{"compound": "gaseous HfI", "system": "name: hafnium monoiodide", "method": "binary-encounter-Bethe (BEB) theory on Hartree-Fock orbitals with an ωB97M-V threshold", "remark": "not checked against measurements; its ionization threshold is unsure", "Maxwell-averaged electron ionisation rate coefficient ⟨σv⟩ at Te = 2 eV [m³/s]": 1.9e-15, "Maxwell-averaged electron ionisation rate coefficient ⟨σv⟩ at Te = 3 eV [m³/s]": 9.3e-15}
{"compound": "gaseous SiF3(hmds)", "system": "name: (bis(trimethylsilyl)amino)trifluorosilane", "method": "binary-encounter-Bethe (BEB) theory on G0W0 levels//ωB97X-D3(BJ)", "remark": "not checked against measurements", "Maxwell-averaged electron ionisation rate coefficient ⟨σv⟩ at Te = 2 eV [m³/s]": 4.5e-16, "Maxwell-averaged electron ionisation rate coefficient ⟨σv⟩ at Te = 3 eV [m³/s]": 4.5e-15, "Maxwell-averaged electron ionisation rate coefficient ⟨σv⟩ at Te = 5 eV [m³/s]": 3.4e-14, "Maxwell-averaged electron ionisation rate coefficient ⟨σv⟩ at Te = 10 eV [m³/s]": 2e-13}
{"compound": "gaseous PdH", "system": "name: palladium monohydride", "method": "binary-encounter-Bethe (BEB) theory on G0W0 levels//ωB97X-D3(BJ)", "remark": "not checked against measurements", "Maxwell-averaged electron ionisation rate coefficient ⟨σv⟩ at Te = 2 eV [m³/s]": 4.7e-16, "Maxwell-averaged electron ionisation rate coefficient ⟨σv⟩ at Te = 3 eV [m³/s]": 3e-15, "Maxwell-averaged electron ionisation rate coefficient ⟨σv⟩ at Te = 5 eV [m³/s]": 1.6e-14, "Maxwell-averaged electron ionisation rate coefficient ⟨σv⟩ at Te = 10 eV [m³/s]": 6.5e-14}
{"compound": "gaseous AlCpCl", "system": "name: chloro(cyclopentadienyl)aluminium", "method": "binary-encounter-Bethe (BEB) theory on G0W0 levels//ωB97X-D3(BJ)", "remark": "not checked against measurements", "Maxwell-averaged electron ionisation rate coefficient ⟨σv⟩ at Te = 2 eV [m³/s]": 9.7e-16, "Maxwell-averaged electron ionisation rate coefficient ⟨σv⟩ at Te = 3 eV [m³/s]": 6e-15, "Maxwell-averaged electron ionisation rate coefficient ⟨σv⟩ at Te = 5 eV [m³/s]": 3.2e-14, "Maxwell-averaged electron ionisation rate coefficient ⟨σv⟩ at Te = 10 eV [m³/s]": 1.5e-13}
{"compound": "gaseous GaMe2(iPr)", "system": "name: isopropyldimethylgallium", "method": "binary-encounter-Bethe (BEB) theory on G0W0 levels//ωB97X-D3(BJ)", "remark": "not checked against measurements", "Maxwell-averaged electron ionisation rate coefficient ⟨σv⟩ at Te = 2 eV [m³/s]": 4.9e-16, "Maxwell-averaged electron ionisation rate coefficient ⟨σv⟩ at Te = 3 eV [m³/s]": 3.9e-15, "Maxwell-averaged electron ionisation rate coefficient ⟨σv⟩ at Te = 5 eV [m³/s]": 2.6e-14, "Maxwell-averaged electron ionisation rate coefficient ⟨σv⟩ at Te = 10 eV [m³/s]": 1.3e-13}
{"compound": "gaseous RuCl3Br", "system": "name: bromotrichlororuthenium", "method": "binary-encounter-Bethe (BEB) theory on G0W0 levels//ωB97X-D3(BJ)", "remark": "not checked against measurements; a ground state's spin is unsure", "Maxwell-averaged electron ionisation rate coefficient ⟨σv⟩ at Te = 2 eV [m³/s]": 4.7e-16, "Maxwell-averaged electron ionisation rate coefficient ⟨σv⟩ at Te = 3 eV [m³/s]": 4.2e-15, "Maxwell-averaged electron ionisation rate coefficient ⟨σv⟩ at Te = 5 eV [m³/s]": 2.8e-14, "Maxwell-averaged electron ionisation rate coefficient ⟨σv⟩ at Te = 10 eV [m³/s]": 1.4e-13}
{"compound": "gaseous ZrH2F", "system": "name: fluorodihydridozirconium", "method": "binary-encounter-Bethe (BEB) theory on G0W0 levels//ωB97X-D3(BJ)", "remark": "not checked against measurements", "Maxwell-averaged electron ionisation rate coefficient ⟨σv⟩ at Te = 2 eV [m³/s]": 4.4e-16, "Maxwell-averaged electron ionisation rate coefficient ⟨σv⟩ at Te = 3 eV [m³/s]": 2.7e-15, "Maxwell-averaged electron ionisation rate coefficient ⟨σv⟩ at Te = 5 eV [m³/s]": 1.4e-14, "Maxwell-averaged electron ionisation rate coefficient ⟨σv⟩ at Te = 10 eV [m³/s]": 6.1e-14}
{"compound": "gaseous SO2Cl2", "system": "name: sulfuryl chloride", "method": "binary-encounter-Bethe (BEB) theory on Hartree-Fock orbitals with an ωB97M-V threshold", "remark": "not checked against measurements", "Maxwell-averaged electron ionisation rate coefficient ⟨σv⟩ at Te = 2 eV [m³/s]": 6.2e-17, "Maxwell-averaged electron ionisation rate coefficient ⟨σv⟩ at Te = 3 eV [m³/s]": 8.2e-16}
{"compound": "gaseous GeCl2Br2", "system": "name: dibromodichlorogermane", "method": "binary-encounter-Bethe (BEB) theory on G0W0 levels//ωB97X-D3(BJ)", "remark": "not checked against measurements", "Maxwell-averaged electron ionisation rate coefficient ⟨σv⟩ at Te = 2 eV [m³/s]": 3.5e-16, "Maxwell-averaged electron ionisation rate coefficient ⟨σv⟩ at Te = 3 eV [m³/s]": 3.5e-15, "Maxwell-averaged electron ionisation rate coefficient ⟨σv⟩ at Te = 5 eV [m³/s]": 2.5e-14, "Maxwell-averaged electron ionisation rate coefficient ⟨σv⟩ at Te = 10 eV [m³/s]": 1.3e-13}
{"compound": "gaseous MoBr2(CO)2", "system": "name: dibromodicarbonylmolybdenum", "method": "binary-encounter-Bethe (BEB) theory on G0W0 levels//ωB97X-D3(BJ)", "remark": "not checked against measurements", "Maxwell-averaged electron ionisation rate coefficient ⟨σv⟩ at Te = 2 eV [m³/s]": 7.3e-16, "Maxwell-averaged electron ionisation rate coefficient ⟨σv⟩ at Te = 3 eV [m³/s]": 5.4e-15, "Maxwell-averaged electron ionisation rate coefficient ⟨σv⟩ at Te = 5 eV [m³/s]": 3.2e-14, "Maxwell-averaged electron ionisation rate coefficient ⟨σv⟩ at Te = 10 eV [m³/s]": 1.5e-13}
{"compound": "gaseous SiHFCl2", "system": "name: dichlorofluorosilane", "method": "binary-encounter-Bethe (BEB) theory on G0W0 levels//ωB97X-D3(BJ)", "remark": "not checked against measurements", "Maxwell-averaged electron ionisation rate coefficient ⟨σv⟩ at Te = 2 eV [m³/s]": 1e-16, "Maxwell-averaged electron ionisation rate coefficient ⟨σv⟩ at Te = 3 eV [m³/s]": 1.2e-15, "Maxwell-averaged electron ionisation rate coefficient ⟨σv⟩ at Te = 5 eV [m³/s]": 1e-14, "Maxwell-averaged electron ionisation rate coefficient ⟨σv⟩ at Te = 10 eV [m³/s]": 6.3e-14}
{"compound": "gaseous IrCp(NH3)", "system": "name: ammine(cyclopentadienyl)iridium", "method": "binary-encounter-Bethe (BEB) theory on Hartree-Fock orbitals with an ωB97M-V threshold", "remark": "not checked against measurements", "Maxwell-averaged electron ionisation rate coefficient ⟨σv⟩ at Te = 2 eV [m³/s]": 2.6e-15}
{"compound": "gaseous TiCp(NH2)", "system": "name: amido(cyclopentadienyl)titanium", "method": "binary-encounter-Bethe (BEB) theory on G0W0 levels//ωB97X-D3(BJ)", "remark": "not checked against measurements", "Maxwell-averaged electron ionisation rate coefficient ⟨σv⟩ at Te = 2 eV [m³/s]": 1.5e-15, "Maxwell-averaged electron ionisation rate coefficient ⟨σv⟩ at Te = 3 eV [m³/s]": 7.7e-15, "Maxwell-averaged electron ionisation rate coefficient ⟨σv⟩ at Te = 5 eV [m³/s]": 3.7e-14, "Maxwell-averaged electron ionisation rate coefficient ⟨σv⟩ at Te = 10 eV [m³/s]": 1.6e-13}
{"compound": "gaseous MgCp(iPr)", "system": "name: (cyclopentadienyl)(isopropyl)magnesium", "method": "binary-encounter-Bethe (BEB) theory on G0W0 levels//ωB97X-D3(BJ)", "remark": "not checked against measurements", "Maxwell-averaged electron ionisation rate coefficient ⟨σv⟩ at Te = 2 eV [m³/s]": 1.1e-15, "Maxwell-averaged electron ionisation rate coefficient ⟨σv⟩ at Te = 3 eV [m³/s]": 7.2e-15, "Maxwell-averaged electron ionisation rate coefficient ⟨σv⟩ at Te = 5 eV [m³/s]": 4e-14, "Maxwell-averaged electron ionisation rate coefficient ⟨σv⟩ at Te = 10 eV [m³/s]": 1.9e-13}
{"compound": "gaseous 1-C4H8", "system": "name: 1-butene", "method": "binary-encounter-Bethe (BEB) theory on G0W0 levels//ωB97X-D3(BJ)", "remark": "not checked against measurements", "Maxwell-averaged electron ionisation rate coefficient ⟨σv⟩ at Te = 2 eV [m³/s]": 2.2e-16, "Maxwell-averaged electron ionisation rate coefficient ⟨σv⟩ at Te = 3 eV [m³/s]": 1.9e-15, "Maxwell-averaged electron ionisation rate coefficient ⟨σv⟩ at Te = 5 eV [m³/s]": 1.4e-14, "Maxwell-averaged electron ionisation rate coefficient ⟨σv⟩ at Te = 10 eV [m³/s]": 7.5e-14}
{"compound": "gaseous SeO3", "system": "name: selenium trioxide", "method": "binary-encounter-Bethe (BEB) theory on G0W0 levels//ωB97X-D3(BJ)", "remark": "not checked against measurements", "Maxwell-averaged electron ionisation rate coefficient ⟨σv⟩ at Te = 2 eV [m³/s]": 4.4e-17, "Maxwell-averaged electron ionisation rate coefficient ⟨σv⟩ at Te = 3 eV [m³/s]": 5.9e-16, "Maxwell-averaged electron ionisation rate coefficient ⟨σv⟩ at Te = 5 eV [m³/s]": 5.6e-15, "Maxwell-averaged electron ionisation rate coefficient ⟨σv⟩ at Te = 10 eV [m³/s]": 3.8e-14}
{"compound": "gaseous HfCl3Br", "system": "name: bromotrichlorohafnium", "method": "binary-encounter-Bethe (BEB) theory on G0W0 levels//ωB97X-D3(BJ)", "remark": "not checked against measurements", "Maxwell-averaged electron ionisation rate coefficient ⟨σv⟩ at Te = 2 eV [m³/s]": 3.1e-16, "Maxwell-averaged electron ionisation rate coefficient ⟨σv⟩ at Te = 3 eV [m³/s]": 3.2e-15, "Maxwell-averaged electron ionisation rate coefficient ⟨σv⟩ at Te = 5 eV [m³/s]": 2.4e-14, "Maxwell-averaged electron ionisation rate coefficient ⟨σv⟩ at Te = 10 eV [m³/s]": 1.3e-13}
{"compound": "gaseous IrCl2Br2", "system": "name: dibromodichloroiridium", "method": "binary-encounter-Bethe (BEB) theory on Hartree-Fock orbitals with an ωB97M-V threshold", "remark": "not checked against measurements; its ionization threshold is unsure; a ground state's spin is unsure", "Maxwell-averaged electron ionisation rate coefficient ⟨σv⟩ at Te = 2 eV [m³/s]": 3.8e-16}
{"compound": "gaseous Si(NEt2)(OMe)2", "system": "name: (diethylamido)dimethoxosilicon", "method": "binary-encounter-Bethe (BEB) theory on G0W0 levels//ωB97X-D3(BJ)", "remark": "not checked against measurements", "Maxwell-averaged electron ionisation rate coefficient ⟨σv⟩ at Te = 2 eV [m³/s]": 8e-16, "Maxwell-averaged electron ionisation rate coefficient ⟨σv⟩ at Te = 3 eV [m³/s]": 5.6e-15, "Maxwell-averaged electron ionisation rate coefficient ⟨σv⟩ at Te = 5 eV [m³/s]": 3.5e-14, "Maxwell-averaged electron ionisation rate coefficient ⟨σv⟩ at Te = 10 eV [m³/s]": 1.8e-13}
{"compound": "gaseous RuBr4", "system": "name: ruthenium tetrabromide", "method": "binary-encounter-Bethe (BEB) theory on G0W0 levels//ωB97X-D3(BJ)", "remark": "not checked against measurements", "Maxwell-averaged electron ionisation rate coefficient ⟨σv⟩ at Te = 2 eV [m³/s]": 8e-16, "Maxwell-averaged electron ionisation rate coefficient ⟨σv⟩ at Te = 3 eV [m³/s]": 6.3e-15, "Maxwell-averaged electron ionisation rate coefficient ⟨σv⟩ at Te = 5 eV [m³/s]": 3.9e-14, "Maxwell-averaged electron ionisation rate coefficient ⟨σv⟩ at Te = 10 eV [m³/s]": 1.8e-13}
{"compound": "gaseous Nb(NH2)", "system": "name: amidoniobium", "method": "binary-encounter-Bethe (BEB) theory on G0W0 levels//ωB97X-D3(BJ)", "remark": "not checked against measurements", "Maxwell-averaged electron ionisation rate coefficient ⟨σv⟩ at Te = 2 eV [m³/s]": 2.3e-15, "Maxwell-averaged electron ionisation rate coefficient ⟨σv⟩ at Te = 3 eV [m³/s]": 9.9e-15, "Maxwell-averaged electron ionisation rate coefficient ⟨σv⟩ at Te = 5 eV [m³/s]": 3.6e-14, "Maxwell-averaged electron ionisation rate coefficient ⟨σv⟩ at Te = 10 eV [m³/s]": 1.2e-13}
{"compound": "gaseous BH(OiPr)", "system": "name: hydrido(isopropoxo)boron", "method": "binary-encounter-Bethe (BEB) theory on G0W0 levels//ωB97X-D3(BJ)", "remark": "not checked against measurements", "Maxwell-averaged electron ionisation rate coefficient ⟨σv⟩ at Te = 2 eV [m³/s]": 3.5e-16, "Maxwell-averaged electron ionisation rate coefficient ⟨σv⟩ at Te = 3 eV [m³/s]": 2.4e-15, "Maxwell-averaged electron ionisation rate coefficient ⟨σv⟩ at Te = 5 eV [m³/s]": 1.5e-14, "Maxwell-averaged electron ionisation rate coefficient ⟨σv⟩ at Te = 10 eV [m³/s]": 8.2e-14}
{"compound": "gaseous CH2Ph", "system": "name: benzyl radical", "method": "binary-encounter-Bethe (BEB) theory on G0W0 levels//ωB97X-D3(BJ)", "remark": "not checked against measurements", "Maxwell-averaged electron ionisation rate coefficient ⟨σv⟩ at Te = 2 eV [m³/s]": 7.4e-16, "Maxwell-averaged electron ionisation rate coefficient ⟨σv⟩ at Te = 3 eV [m³/s]": 4.7e-15, "Maxwell-averaged electron ionisation rate coefficient ⟨σv⟩ at Te = 5 eV [m³/s]": 2.6e-14, "Maxwell-averaged electron ionisation rate coefficient ⟨σv⟩ at Te = 10 eV [m³/s]": 1.2e-13}
{"compound": "gaseous GaH3(PH3)", "system": "name: trihydrido(phosphine)gallium", "method": "binary-encounter-Bethe (BEB) theory on G0W0 levels//ωB97X-D3(BJ)", "remark": "not checked against measurements", "Maxwell-averaged electron ionisation rate coefficient ⟨σv⟩ at Te = 2 eV [m³/s]": 2.9e-16, "Maxwell-averaged electron ionisation rate coefficient ⟨σv⟩ at Te = 3 eV [m³/s]": 2.4e-15, "Maxwell-averaged electron ionisation rate coefficient ⟨σv⟩ at Te = 5 eV [m³/s]": 1.5e-14, "Maxwell-averaged electron ionisation rate coefficient ⟨σv⟩ at Te = 10 eV [m³/s]": 7.3e-14}